Simulation summary

Task: estimate the r²SCAN result for the (101) surface of Co$_{2}$B (I4/mcm).
Answer: workfunction 4.41 eV

Q: What does r²SCAN give for Ga$_{4}$Co$_{5}$Fe (R$\bar{3}$m)?
A: The heat of formation is -0.20 eV atom⁻¹.

Q: What does AMSET (on r2SCAN's bands) give for MgNdAsO (P4/nmm)?
A: The electron mobility in the cell is 39.1 cm²/Vs and the hole drift mobility in the PV cell is 14.3 cm²/Vs.

Q: What does r2SCANh give for Sr4Hf3O10 (Cmce)?
A: The calculated E$_{g}$^dir is 5.33 eV, the crystal density is 6.535 g/cm³ and the E$_{hull}$ (compound itself excluded from the hull) is 183 meV per atom.

Task: estimate the r2SCAN+rVV10 result for ThTe$_{2}$Br$_{2}$ (C2/m).
Answer: heat of formation -1.43 eV atom⁻¹

Q: What does r2SCAN+U+rVV10 give for Pb2V2O7 (P21/c)?
A: The crystal density is 6.49 g/cm³ and the E$_{hull}$ (compound itself excluded from the hull) is -20 meV per atom.
Measurements on Pb2V2O7 (P21/c) find a density of 6.31 g/cm³ (chervetite, measured specific gravity).

Q: What does r²SCAN give for PdTiSi (Pnma)?
A: The crystal density is 6.87 g/cm³, the E$_{hull}$ (compound itself excluded from the hull) is -92 meV per atom, the atomization energy per atom is 5.35 eV atom⁻¹ and the total DOS at the Fermi energy is 0.13 per eV per atom.

Q: What does r²SCAN give for TeSe3O9 (Cc)?
A: The cell volume per atom is 14.9 Å^3/atom.

Task: estimate the r2SCAN+rVV10 result for ordered CdPbAs$_{1.5}$P$_{0.5}$ (C2).
Answer: bulk modulus 53 GPa

Task: estimate the spin-polarised G0W0 from HSE06 result for ZnMnTi2O6 (R3).
Answer: height of the lowest empty d state above the conduction band bottom from one-shot GW on top of HSE06 0.00 eV

Q: What does r2SCAN+U, with HSE06's ε∞ give for spinel Mn$_{2}$CoO$_{4}$?
A: The static k value is 11.0.

Task: estimate the r²SCAN result for Fe$_{3}$Hf$_{2}$Si (P6$_{3}$/mmc).
Answer: shear modulus G 113 GPa and E-modulus 277 GPa

Task: estimate the r2SCAN+rVV10 result for Sr5P2O2 (P4/mmm).
Answer: net magnetization 0.00 μ_B/atom

Task: estimate the r2SCAN+rVV10 result for SiSe (Fm-3m).
Answer: heat of formation 0.12 eV atom⁻¹

Task: estimate the r²SCAN result for Pr2Sm3Sn4 (P21/c).
Answer: shear modulus G 30 GPa and E-modulus 78 GPa

Q: What does r²SCAN give for CaKBO$_{3}$ (C2/c)?
A: The calculated E$_{g}$ is 4.12 eV.

Task: estimate the G0W0 from r2SCAN result for ordered In$_{1.5}$Ga$_{0.5}$O$_{3}$ (R$\bar{3}$).
Answer: calculated smallest vertical QP gap minus fundamental QP gap (G₀W₀ without e–h interaction) 0.12 eV

Q: What does the RPA on formation and cohesion (on r2SCAN's orbitals) give for Li$_{5}$PS (P6$_{3}$/mmc)?
A: The formation energy from exact exchange plus RPA correlation (EXX+RPA) is -1.11 eV atom⁻¹ and the RPA cohesive energy is 3.00 eV atom⁻¹.

Task: estimate the r²SCAN result for the (11-20) surface of InGaAsP (R3m).
Answer: surface energy γ 0.55 J/m²

Task: estimate the r2SCAN+DMFT at 600 K with J = 0.2 eV result for Ru$_{2}$AlO$_{6}$ (P4$_{2}$/mnm) (j: 0.2, double counting: following, bands: r2scan, kelvin: 600).
Answer: magnetic-ion contribution to the states at the poorer edge of the DMFT gap (0 if there is no gap or a wide band sets it) 0.00 %

Task: estimate the r²SCAN result for CuY$_{2}$Ge$_{4}$ (P$\bar{1}$).
Answer: net magnetization 0.00 μ_B/atom

Task: estimate the r2SCAN+U result for V$_{3}$SnO$_{8}$ (P1).
Answer: crystal density 5.34 g/cm³ and E$_{hull}$ (compound itself excluded from the hull) 32 meV per atom

Q: What does r2SCAN+U give for CrMn$_{5}$O$_{8}$ (C2/m)?
A: The crystal density is 4.85 g/cm³ and the E$_{hull}$ (compound itself excluded from the hull) is 12 meV per atom.

Q: What does r2SCAN+rVV10 give for the (010) surface of ordered CdSe$_{0.25}$S$_{0.75}$ (Pmn2$_{1}$)?
A: The surface energy γ is 0.50 J/m².